First-principles data

Formula; Symmetry; Functional; Result
Ga2 Mg1 S4; I-4, #82; r2SCAN shifted to the HSE06 gap; "refractive index at 589 nm (across c) 2.30; refractive index at 589 nm (along c) 2.31"
Ba2 Se4 Sn1 Sr1; P2/m, #10; r2SCAN+rVV10 shifted to the HSE06 gap; "refractive index at 589 nm (at 7° from a) 2.78; refractive index at 589 nm (nearly perpendicular to the ab plane) 2.81; refractive index at 589 nm (along b) 2.84"
O12 P3 V1 Zr1; R3c, #161; r2SCAN shifted to the HSE06 gap; "refractive index at 589 nm (across c) 2.20; refractive index at 589 nm (along c) 2.10"
KCOF3; P21/c; r2SCAN shifted to the HSE06 gap; "refractive index at 589 nm (nearly perpendicular to the ab plane) 1.41; refractive index at 589 nm (along b) 1.42; refractive index at 589 nm (at 5° from a) 1.44"
Bi1 F5; C2/c, #15; r2SCAN+rVV10 shifted to the HSE06 gap; "refractive index at 589 nm (along c) 1.61; refractive index at 589 nm (along b) 1.68; refractive index at 589 nm (perpendicular to the bc plane) 1.71"
Tb(OH)2Cl; P21/m; r2SCAN shifted to the HSE06 gap; "refractive index at 589 nm (nearly perpendicular to the bc plane) 1.79; refractive index at 589 nm (along b) 1.84; refractive index at 589 nm (at 6° from c) 1.84"
Cs3ReH8; I-42m; r2SCAN shifted to the HSE06 gap; "refractive index at 589 nm (across c) 1.94; refractive index at 589 nm (along c) 1.89"
SrMoF5; C2/c; r2SCAN+U shifted to the HSE06 gap; "refractive index at 589 nm (at 63° from c) 1.56; refractive index at 589 nm (along b) 1.57; refractive index at 589 nm (at 27° from a) 1.60"